Calculated properties

compound & symmetry & method & result \\
\hline
americium (Am) & Fm-3m & r2SCAN meta-GGA & Am 6d contribution to N(E$_{F}$) in states per eV per Am atom 0.60; Am 5f contribution to N(E$_{F}$) in states per eV per Am atom 0.34 \\
Ti$_{3}$PtN & Pm-3m & r2SCAN meta-GGA & unscreened plasma frequency 3.64 eV; rms band velocity at the Fermi level 3.99 ×10⁵ m/s; product of electrical resistivity ρ and carrier mean free path λ 16.2 ×10⁻¹⁶ Ω m² \\
YCu$_{2}$Zn$_{5}$ & Immm & r2SCAN meta-GGA & σ$_{abs}$/V for a small spherical nanoparticle in water at λ = 400–700 nm 21 μm²/μm³; σ$_{abs}$/V for a small spherical nanoparticle in water at λ = 700–1350 nm 2.7 μm²/μm³ \\
ScRhCu$_{2}$ & I4/mmm & r2SCAN meta-GGA & cell volume per atom 13.9 Å^3/atom \\
Y2ScSb3 & C2/m & r²SCAN+rVV10 & cell volume per atom 28.1 Å^3/atom \\
Ac$_{2}$Fe$_{2}$Ge$_{2}$C & C2/m & r2SCAN meta-GGA & magnetic moment per atom 0.00 μ_B/atom \\
C4H8N2O2 & Pbca & r²SCAN+rVV10 shifted to the HSE06 gap & direct optical absorption onset E$_{onset}$ at 1 μm⁻¹ 6.15 eV; computed absorption onset relative to the band gap 0.11 eV; direct optical absorption onset E$_{onset}$ at 10 μm⁻¹ 6.31 eV; direct-transition absorption coefficient α(589 nm) 0.00 per μm; ideal solar cell efficiency for a 0.5 μm thick absorber with direct absorption only 0.0 % \\
HfNF & Pmmn & r²SCAN+rVV10 shifted to the HSE06 gap & zero-frequency electronic refractive index 2.23; electronic part of the relative permittivity (ε$_{el}$) 4.99; index of refraction n for 589 nm light 2.32; static electronic birefringence 0.471; 589 nm birefringence 0.547; Abbe number (ν$_{d}$) 20 \\
CuZn(OH)$_{3}$Cl & P2$_{1}$/m & r²SCAN+rVV10 & magnetic moment per atom 0.00 μ_B/atom \\
TiPt5Sb & P4/mmm & r2SCAN meta-GGA & zz component of the Ti electric-field-gradient tensor in its principal axis system -1.72 ×10²¹ V/m²; Ti-site field-gradient asymmetry parameter 0.00; absolute value of eQV_zz/h at the titanium nucleus 10.3 MHz; highest ν$_{NQR}$(Ti) 2.20 MHz; zz component of the Sb electric-field-gradient tensor in its principal axis system -4.35 ×10²¹ V/m²; Sb-site field-gradient asymmetry parameter 0.00 \\
YbRh6As4 & P-6m2 & r2SCAN meta-GGA & rigidity modulus 62.3 GPa; modulus of elasticity 169 GPa; Poisson's ratio σ 0.35; calculated density 10.6 g/cm^3; bulk modulus B 190 GPa; universal anisotropy factor A$_{U}$ 0.15 \\
BaAg$_{2}$ZnIn & Imm2 & r2SCAN meta-GGA & CIELAB lightness L* 84; redness (a*) 3; yellowness (b*) 3; C*$_{ab}$ 4 \\
BiAs3 & R-3m & r²SCAN+rVV10 & imaginary dielectric function ε$_{2}$ (interband only) at 0.5 eV 48; imaginary dielectric function ε$_{2}$ (interband only) at 0.75 eV 35; imaginary dielectric function ε$_{2}$ (interband only) at 1 eV 26; imaginary dielectric function ε$_{2}$ (interband only) at 1.25 eV 27; imaginary dielectric function ε$_{2}$ (interband only) at 1.5 eV 27; imaginary dielectric function ε$_{2}$ (interband only) at 2 eV 21 \\
BaIn$_{2}$CrF$_{8}$ & P-1 & r²SCAN+U & nearest-neighbour bond length d(Cr–F) 1.96 Å; nearest-neighbour bond length d(In–F) 2.06 Å; nearest-neighbour bond length d(Ba–F) 2.68 Å \\
PdCu2Ag & Cmmm & r2SCAN meta-GGA & CIELAB lightness L* 84; redness (a*) 1; yellowness (b*) 6; C*$_{ab}$ 6 \\
Fe$_{2}$NiPt & Pmmm & r2SCAN meta-GGA & electronic DOS at the Fermi energy 0.61 per eV per atom \\
RhPt2 & I4/mmm & r2SCAN meta-GGA & magnetic moment per atom 0.67 μ_B/atom \\
Pb$_{2}$CdTeO$_{6}$ & C2/c & r2SCAN meta-GGA & first-order pressure coefficient of the electronic gap 34.9 meV/GPa; computed dE_g/d ln V -3.87 eV; computed V(∂E$_{g}$^dir/∂V) -5.42 eV; bulk modulus B 111 GPa \\
Y$_{4}$Mg$_{3}$Ru & P4/mmm & r2SCAN meta-GGA & optical dielectric constant (real part, 633 nm) -1.7; imaginary part of the dielectric constant at a wavelength of 633 nm 15 \\
EuScSb & I4/mmm & r²SCAN+rVV10 & magnetic moment per atom 2.69 μ_B/atom \\
MnVCl$_{4}$ & Imma & r²SCAN+U shifted to the HSE06 gap & zero-frequency electronic refractive index 1.82; electronic part of the relative permittivity (ε$_{el}$) 3.30; index of refraction n for 589 nm light 1.85; static electronic birefringence 0.011; 589 nm birefringence 0.013; Abbe number (ν$_{d}$) 37 \\
V$_{2}$MoO$_{8}$ & Cmm2 & r²SCAN+rVV10 & DOS effective mass m$_{d}$* of the conduction band 1.7 m_e; effective conduction band density of states (300 K) 5.6e+19 cm^-3; gap to the next-higher conduction band 1.16 eV; valence-band hole effective mass 2.1 m_e; hole density-of-states effective mass 4.7 m_e; VB effective density of states at 300 K 2.6e+20 cm^-3 \\
EuCu$_{4}$P$_{3}$ & P4/mmm & r2SCAN meta-GGA & R at λ = 450 nm 43 %; R at λ = 550 nm 34 %; R at λ = 633 nm 34 %; R at λ = 650 nm 34 % \\
Sr$_{4}$Ti$_{3}$IrO$_{12}$ & P4/m & r2SCAN meta-GGA & energy separation to the next valence band of the same spin 0.00 eV \\